Calculated properties

## S at the Σ7 (21-30)[0001] symmetric tilt grain boundary in hcp Ru, most stable interstitial site, one solute atom per 0.61 nm²
DFT-r2SCAN results
remark: this method missed its lab check
energy change on moving the solute from a substitutional site in bulk Ru to the segregation site: -2.29 eV